According to r2SCAN+rVV10, the reaction Mo(CO)6 → Mo(CO)5* + CO* at a full inhibitor layer of (dimethylamino)dimethyl(octyl)silane (bound by SiMe2(nOct)(NMe2) → SiC11H26N* + CH3*; 1.3 per nm²) on clean (110) facet of W (in-plane cell area 1.48 nm²) (remark: not checked against measurements; the inhibitors move aside, over an unknown barrier; the top may be a constrained point on the way into the layer) has a TS energy relative to separated reactants of -0.15 eV and a shift of the transition-state energy by the inhibitor, inhibited less uninhibited surface, each at its best site of 5.46 eV.

At the r2SCAN+rVV10 level, the reaction C2H3O2* + HCl → AcOH + Cl* at a full inhibitor layer of acetic acid (bound by AcOH + OH* → C2H3O2* + H2O; 0.7 per nm²) on methyl-terminated amorphous SiO2 with residual OH (2.8 Si-CH3 and 1.4 OH per nm²), a model of SiOCH (in-plane cell area 1.45 nm²) (remark: this method missed its lab check on layers' densities and losses; a higher saddle may lie on the way; one patch of a glass that a learned potential made; the saddle covers only part of the step; the slab may have a lower form) shows a ΔE‡ (from the adsorbed state) of 0.68 eV and a TS energy relative to separated reactants of 0.30 eV.

According to transition-state theory on optB88-vdW//r2SCAN+rVV10, the reaction [C6H6N]* + Si2Cl6 → Cl* + [C6H6N]Si(SiCl3)Cl2 at a full inhibitor layer of aniline (bound by aniline → C6H6N* + ½ H2; 4.5 per nm²) on clean TiN(100) (1.78 nm² surface unit cell, gas-phase pressure of 10 Pa) (remark: not checked against measurements; a higher saddle may lie on the way; with estimated vibrations) has a log10 of the probability of reaction per gas-surface collision at 400 °C of -21.7.

At the r2SCAN+rVV10 level, the reaction MoO2Cl2 → MoO2Cl* + Cl* at a full inhibitor layer of phenylphosphonic acid (bound by PhPO3H2 → PC6H6O3* + ½ H2; 2.0 per nm²) on clean (110) facet of Mo (in-plane cell area 1.54 nm²) (remark: an unconfirmed saddle; other bonds change too) shows a net Bader charge of the reacting Cl atom at the TS of -0.61 e.

According to r2SCAN+rVV10, the reaction C4H11O3Si* + H2 → Si(nBu)(OH)3 + H* at a full inhibitor layer of butyltrihydroxysilane (bound by Si(nBu)(OH)3 + OH* → SiC4H11O3* + H2O; 3.6 per nm²) on OH-terminated amorphous Al2O3 (7.2 OH nm⁻²) (in-plane cell area 1.11 nm²) (remark: one patch of a glass that a learned potential made; the slab has a lower form) has a dTS(H–O) of the bond formed in the reaction of 1.11 Å, a dTS(H–Al) of the bond formed in the reaction of 1.77 Å, a H-H distance at the transition state, for a bond that the reaction breaks of 1.10 Å, an O–Al separation at the saddle point for the bond that breaks of 2.08 Å, a lower bound on ν_imag of the transition state of 374 cm-1 and a ZPE(TS) − ZPE(separated reactants) of 0.13 eV.

According to transition-state theory on rev-vdW-DF2//r2SCAN+rVV10, the reaction Hf(MeCp)2Me2 → HfC13H17* + CH3* (Hf(MeCp)2Me2 = dimethylbis(methylcyclopentadienyl)hafnium) on amorphous MoO3 with an OH density of 4.1 nm⁻², as a model of native Mo oxide (1.46 nm² surface unit cell, gas-phase pressure of 10 Pa) (remark: this method missed its lab check on sticking probabilities; a higher saddle may lie on the way; a spin crossing wasn't calculated; its electronic state is in doubt; one patch of a glass that a learned potential made; the path was followed in a higher electronic state; with estimated vibrations) has a log10 k_fwd (k_fwd in s⁻¹, adsorbed reactant) at 250 °C of 4.1.

According to optB88-vdW//r2SCAN+rVV10, MoCl5 adsorbed on a full inhibitor layer of butanethiol (bound by BuSH + OH* → C4H9S* + H2O; 3.1 per nm²), less one molecule per cell, on amorphous Ta2O5 with 4.7 OH per nm² (1.27 nm² cell) (remark: not checked against measurements; one patch of a glass that a learned potential made; the slab has a lower form) has an adsorption energy for molecular (undissociated) adsorption, negative if favorable of -1.61 eV.

According to r2SCAN+rVV10, the reaction 2 PC8H18O3* → P2C16H34O5* + H2O* at a full inhibitor layer of octylphosphonic acid (bound by OctPO3H2 → PC8H18O3* + ½ H2; 5.7 per nm²) on clean (0001) facet of Ru (in-plane cell area 1.57 nm²) (remark: the reference surface relaxed to a lower form) has a P–O separation at the saddle point for the bond that breaks of 2.47 Å, a lower bound on ν_imag of the transition state of 185 cm-1 and a zero-point energy (ZPE) correction to the activation barrier of -0.04 eV.

According to transition-state theory on optB88-vdW//r2SCAN+rVV10, the reaction [C5H7O2]* + Ru(cymene)(chd) → [C5H7O2]Ru(cymene)* + chd (Ru(cymene)(chd) = (1,3-cyclohexadiene)(p-cymene)ruthenium) at a full inhibitor layer of acetylacetone (enol) (bound by Hacac + NH2* → C5H7O2* + NH3; 3.4 per nm²), less one molecule per cell, on amorphous Si3N4, surface groups: 4.3 NH2/nm² + 4.3 NH/nm² (1.16 nm² surface unit cell, gas-phase pressure of 10 Pa) (remark: not checked against measurements; from a constrained structure, not a true saddle; its edge-sharing tetrahedra may be unusually reactive; one patch of a glass that a learned potential made; the products lie above the transition state; the slab has a lower form; with estimated vibrations) has a log10 of the probability of reaction per gas-surface collision at 250 °C of -18.7.

According to optB88-vdW//r2SCAN+rVV10, the reaction Hf(NMe2)4 → Hf(NMe2)3* + NMe2* (Hf(NMe2)4 = tetrakis(dimethylamido)hafnium) on clean (111) facet of Rh (in-plane cell area 0.99 nm²) (remark: r2SCAN+rVV10 missed its lab check on barriers; crowded by its periodic images; its electronic state is in doubt; r2SCAN+rVV10's magnetism here may be an artefact) has a ΔE‡ (from the adsorbed state) of 0.78 eV and a TS energy relative to separated reactants of -2.54 eV.

At the optB88-vdW//r2SCAN+rVV10 level, the reaction O-H* + MoCl5 → O-MoCl4* + HCl at a full inhibitor layer of acetylacetone (enol) (bound by Hacac + OH* → C5H7O2* + H2O; 3.3 per nm²) on amorphous HfO2 with 6.7 OH per nm² (1.19 nm² cell) (remark: not checked against measurements; a product has no bond to the surface, and might desorb; a surface atom is drawn up, over an unknown barrier; one patch of a glass that a learned potential made) shows an energy of the adsorbed products relative to the separated reactants of -1.26 eV and a reaction energy between isolated reactants and isolated products of -1.05 eV.

At the transition-state theory on r2SCAN+rVV10 level, the reaction Mo(C6H6)2 → Mo(C6H6)* + C6H6 on w-CoO(0001) with a bridging OH density of 5.7 × 10¹⁴ cm⁻² (Co native oxide model) (1.40 nm² surface unit cell, gas-phase pressure of 10 Pa) (remark: this method missed its lab check on sticking probabilities; a lower path may exist) shows an Arrhenius activation energy of the reaction from the adsorbed state at 250 °C of 0.95 eV, a log10(A / s⁻¹) for the reaction from the adsorbed state at 250 °C of 12.9, a log10 k_fwd (k_fwd in s⁻¹, adsorbed reactant) at 250 °C of 3.7 and a log kb (base 10, backward reaction, s⁻¹) at 250 °C of 6.4.

At the optB88-vdW//r2SCAN+rVV10 level, the reaction HfCp2Me2 → HfC11H13* + CH3* (HfCp2Me2 = bis(cyclopentadienyl)dimethylhafnium) at a full inhibitor layer of acetic acid (bound by AcOH → C2H3O2* + ½ H2; 6.7 per nm²), less one molecule per cell, on bare Cu(111) (1.48 nm² cell) (remark: not checked against measurements; an unconfirmed saddle; the inhibitors move aside, over an unknown barrier) shows a TS energy relative to separated reactants of 1.03 eV, a ΔE‡ (from the adsorbed state) of 1.77 eV and a shift of the transition-state energy by the inhibitor, inhibited less uninhibited surface, each at its best site of 1.07 eV.

At the transition-state theory on rev-vdW-DF2//r2SCAN+rVV10 level, the reaction Hf(NMe2)4 → Hf(NMe2)3* + NMe2* (Hf(NMe2)4 = tetrakis(dimethylamido)hafnium) at a full inhibitor layer of (dimethylamino)trimethylsilane (bound by SiMe3(NMe2) + H* → SiC3H9* + C2H7N; 2.8 per nm²) on hydroxylated (0001) face of hexagonal wurtzite ZnO with OH in bridging positions at 5.6 groups per nm² (1.44 nm² surface unit cell, gas-phase pressure of 10 Pa) (remark: not checked against measurements; an unconfirmed saddle; the polar slab has an unscreened field; with estimated vibrations) shows an Arrhenius activation energy of the reaction from the adsorbed state at 250 °C of 2.69 eV, a log10 k_fwd (k_fwd in s⁻¹, adsorbed reactant) at 250 °C of -18.3 and a log10(r_fwd / s⁻¹) per site at 250 °C, reverse reaction neglected of -29.6.

At the transition-state theory on rev-vdW-DF2//r2SCAN+rVV10 level, the reaction [C6H5N]H* + MoO2Cl2 → [C6H5N]MoO2Cl* + HCl at a full inhibitor layer of aniline (bound by aniline → C6H6N* + ½ H2; 3.9 per nm²) on bare cubic TaN(100), distorted (1.54 nm² surface unit cell, gas-phase pressure of 10 Pa) (remark: not checked against measurements; from a constrained structure, not a true saddle; its electronic state is in doubt; the adsorbed precursor is ionized, so this holds only at about one per cell; the ideal slab's distortion is peculiar to this cell; with estimated vibrations) shows a log10 k_fwd (k_fwd in s⁻¹, adsorbed reactant) at 400 °C of -10.3.

According to transition-state theory on optB88-vdW//r2SCAN+rVV10, the reaction SiMe3(NMe2) → SiMe3* + NMe2* (SiMe3(NMe2) = (dimethylamino)trimethylsilane) on clean (110) facet of Ta (1.23 nm² surface unit cell, gas-phase pressure of 10 Pa) (remark: r2SCAN+rVV10 missed its lab check on sticking probabilities; a higher saddle may lie on the way; an unconfirmed saddle; crowded by its periodic images; the product can fall back, so it assumes a further step that takes 1 s; with estimated vibrations) has a log10 of the site-normalised net rate (s⁻¹) at 150 °C, parallel reactions not considered of 1.1, a log10 of the site-normalised net rate (s⁻¹) at 250 °C, parallel reactions not considered of 0.2, a log10 of the site-normalised net rate (s⁻¹) at 350 °C, parallel reactions not considered of -0.7 and a log10 of the site-normalised net rate (s⁻¹) at 450 °C, parallel reactions not considered of -2.6.

According to transition-state theory on r2SCAN+rVV10, the reaction Hf(NMe2)4 → Hf(NMe2)3* + NMe2* (Hf(NMe2)4 = tetrakis(dimethylamido)hafnium) on clean TiC(100) (1.21 nm² surface unit cell, gas-phase pressure of 10 Pa) (remark: this method missed its lab check on sticking probabilities; crowded by its periodic images; the product can fall back, so it assumes a further step that takes 1 s) has a log10 of the site-normalised net rate (s⁻¹) at 150 °C, parallel reactions not considered of -4.0, a log10 of the site-normalised net rate (s⁻¹) at 250 °C, parallel reactions not considered of -3.2, a log10 of the site-normalised net rate (s⁻¹) at 350 °C, parallel reactions not considered of -2.7 and a log10 of the site-normalised net rate (s⁻¹) at 450 °C, parallel reactions not considered of -4.3.

At the transition-state theory on optB88-vdW//r2SCAN+rVV10 level, H2 adsorbed on amorphous TiO2 with 4.1 OH per nm², carrying the product of O-H* + RuCpEt(CO)2 → O-Ru(C5H5)(CO)2* + C2H6 (1.46 nm² cell) (remark: not checked against measurements; one patch of a glass that a learned potential made) shows a decadic logarithm of the molecular desorption rate constant in s⁻¹ at 150 °C of 12.9, a decadic logarithm of the molecular desorption rate constant in s⁻¹ at 250 °C of 12.9, a decadic logarithm of the molecular desorption rate constant in s⁻¹ at 350 °C of 13.0 and a decadic logarithm of the molecular desorption rate constant in s⁻¹ at 450 °C of 13.0.

At the rev-vdW-DF2//r2SCAN+rVV10 level, the reaction O-H* + MoO2Cl2 → O-MoO2Cl* + HCl at a full inhibitor layer of 3-hexyne (bound by hexyne + H* → C6H11*; 2.7 per nm²) on amorphous WO3 with 4.1 OH per nm² (a model of tungsten's native oxide) (1.46 nm² cell) (remark: not checked against measurements; from a constrained structure, not a true saddle; one patch of a glass that a learned potential made) shows a TS energy relative to separated reactants of 1.30 eV, a ΔE‡ (from the adsorbed state) of 1.74 eV and a shift of the transition-state energy by the inhibitor, inhibited less uninhibited surface, each at its best site of 1.41 eV.